Computed values

formula & space group & system & theory & remark & result \\
\hline
tetragonal Cd1 N2 Si1 & #122 & - & TPSS & - & formation energy -0.60 eV/atom \\
tetragonal TaNi intermetallic & #123 & keeping the TaPd lattice & r2SCAN+SOC & - & density of states within about 0.2 eV of the Fermi level 0.893 states/eV per atom; largest spin moment on one atom 0.286 μB; largest orbital moment on one atom, in size 0.027 μB \\
orthorhombic Sc₂Ru₂Al intermetallic & #71 & -0.8% (001) biaxial strain & PET-OMat-S (machine-learned potential) & without LO-TO splitting & highest zone-center phonon 384 cm-1 \\
rhombohedral yttrium carbide (YC₆) & #166 & keeping the CaC₆ lattice & HSEsol & - & density of states within about 0.2 eV of the Fermi level 0.187 states/eV per atom \\
monoclinic Cd1 Cu2 Se1 Si1 Te3 & #8 & -1% uniaxial deformation along [100] & GW (G0W0 from HSE06) & - & theoretical band gap 1.27 eV \\
Ga2Al3O8 & C2/m & -2% biaxial strain in the (010) plane & PBEsol & without LO-TO splitting & highest zone-center phonon 785 cm-1 \\
BaMgCu2Si2 & P-3m1 & - & PBEsol & - & lowest optical phonon at the zone centre (negative if imaginary) 87.51 cm⁻¹; resistivity from phonons at 300 K (in the basal plane) 19.99 μΩ cm; resistivity from phonons at 300 K (along c) 39.60 μΩ cm; electron-phonon coupling constant λ 0.460; electrons' mean free path at 300 K 6.473 nm \\
trigonal lanthanum silver cadmium antimonide (LaAgCdSb₂) & #156 & - & HSEsol & - & theoretical smallest direct gap 0.919 eV \\